Calculated properties

r2SCAN on r2SCAN+rVV10 geometries gives an N atom (bonded to 2 C and Hf; one of 2 alike) of intact adsorbed HfCp(NMe2)3 on fluorinated m-HfO<sub>2</sub>(-111) at a coverage of 18.3 F atoms nm⁻² (surface coverage 0.76 nm⁻²) (remark: the surface is metastable, as it has a lower form; a bond of the surface opens) a Bader effective charge of nitrogen in the ground state of -1.29 e, a QTAIM charge of N in the presence of the core hole, including the hole's charge of -1.20 e, a ΔN<sub>Bader</sub> of the adsorbate (core-hole state minus ground state, overestimates charge transfer) of 0.08 and a peak-to-peak variation of the initial-state nitrogen 1s shift among like atoms of 0.25 eV. r2SCAN on r2SCAN+rVV10 geometries gives an N atom (bonded to 2 H and N, and to Si of the surface; donating 2 H bonds to N) of intact adsorbed N2H4 on bare β-Si3N4(0001) (coverage 0.67 per nm²) (remark: the surface is metastable, as it has a lower form) a Bader effective charge of nitrogen in the ground state of -1.15 e, a QTAIM charge of N in the presence of the core hole, including the hole's charge of -1.14 e and a ΔN<sub>Bader</sub> of the adsorbate (core-hole state minus ground state, overestimates charge transfer) of 0.26. r²SCAN predicts that Zr on Al's site next to interstitial N in wurtzite AlN (P63mc) (charge 0, atom: N with 1 N at 1.48 Å, 2 Al at 1.78 to 1.91 Å and 1 Zr at 2.08 Å, part of the defect) has a ground-state partial charge on nitrogen from Bader analysis of -1.43 e and a Δq<sub>Bader</sub>(N) relative to the pristine bulk of 0.97 e.